DFT results

cubic Y₂O₃ (space group Ia3̄), nitrogen–nitrogen complex (N(O)–N(O)), charge -1, spin 1/2, about C2 symmetry, nucleus: Y with 5 O at 2.25 to 2.35 Å and 1 N at 2.35 Å, 2.35 Å from the atom with the most spin, mean of 2 alike by r2SCAN on HSE06 geometries (remark: this charge is never the stable one; the isotropic part lacks core polarization) => A_iso(⁸⁹Y) -27.5 MHz, ⁸⁹Y dipolar hyperfine coupling constant T (A∥ = A_iso + 2T) -5.18 MHz